Simulation summary

Compound & Space group & Functional & Result \\
\hline
HfRhIn & P6̄2m, hexagonal & r²SCAN & minimum rhodium–indium bond distance d_min 2.68 angstrom; minimum hafnium–rhodium bond distance d_min 2.87 angstrom \\
TlNbCl₆ & C2/c, monoclinic & r2SCAN+rVV10 & ΔE_hull 0.0 meV/atom; cohesive energy (E_coh) 3.66 eV atom⁻¹; ρ 4.12 g/cm^3; ΔHf (incl. SOC) -1.508 eV atom⁻¹ \\
TlGa₃Cl₈ & C2/m, monoclinic & r2SCAN+rVV10 & ΔE_hull 44 meV/atom; cohesive energy (E_coh) 3.12 eV atom⁻¹; ρ 3.31 g/cm^3; ΔHf (incl. SOC) -1.271 eV atom⁻¹ \\
Na₂CuAlF₇ & Imma, orthorhombic & r²SCAN & ΔE_hull 19 meV/atom; cohesive energy (E_coh) 4.45 eV atom⁻¹; ρ 3.44 g/cm^3 \\
Ag₄Zn₅Ga₂ & P2/m, monoclinic & r²SCAN & C44 17.5 GPa; C55 34.6 GPa; C66 22.6 GPa; C15 0.8 GPa; C25 0.5 GPa; C35 1.4 GPa \\
Cs₂NiAuO₄ & Fdd2, orthorhombic & r2SCAN+U+rVV10 shifted to the HSE06 gap & refractive index n (λ → ∞) 1.85; ε_inf 3.42; index of refraction n for 589 nm light 1.92; optical birefringence (λ → ∞) 0.413; refractive-index anisotropy at 589 nm 0.517; direct absorption onset at α = 1 μm⁻¹ 3.04 eV \\
ScMg₁₄Zn & P4/mmm, tetragonal & r²SCAN & density of states at the Fermi energy 0.41 per eV per atom \\
Y₂Te₃ & P1̄, triclinic & r2SCAN+rVV10 & average QTAIM charge of Y 1.86 e; average QTAIM charge of Te -1.24 e \\
RbBi & P2₁/c, monoclinic & r2SCAN+rVV10 & ΔE_hull 0.0 meV/atom; cohesive energy (E_coh) 2.17 eV atom⁻¹; ρ 5.60 g/cm^3; ΔHf (incl. SOC) -0.495 eV atom⁻¹ \\
CsAuI₂ & C2/m, monoclinic & r2SCAN+rVV10 & average volume of cesium atoms by Bader partitioning 39.4 Å3; average volume of gold atoms by Bader partitioning 32.2 Å3; average volume of iodine atoms by Bader partitioning 47.7 Å3 \\
tavorite LiV(PO₄)F & - & r2SCAN+U & opposite-spin valence band edge below the VBM 1.86 eV; opposite-spin CBM relative to the overall CBM 1.28 eV \\
Sr₂YPt₄Sn₃ & P4̄m2, tetragonal & r²SCAN & bare conduction-electron plasma energy Ep 3.44 eV; lowest bare plasma energy over all polarisations 2.36 eV; lowest plasmon excitation energy 12.30 eV; Q_LSP (−ε′/ε″) at 633 nm 0.17; solar absorptance αs (opaque) 44 %; visible light transmission (VLT) through a 10 nm film 39 % \\